DFT results

Task: estimate the DFT (PBEsol) result for Zn2Si2SbAs3 (C2) (remark: doubtful).
Answer: static dielectric constant 15.9

Task: estimate the DFT (PBEsol) result for Sr2Ni2Ru2SiGe3 (C2).
Answer: V/N 17.7 Å3/atom

Q: What does r²SCAN+D3(BJ) give for AlSiS3 (P-31m)?
A: The heat of formation is -0.99 eV per atom.

Q: What does PET-MAD-S 1.6+D3(BJ) (machine-learned potential) give for CsRbLi4As2 (Pmm2)?
A: The heat of formation is -0.73 eV per atom.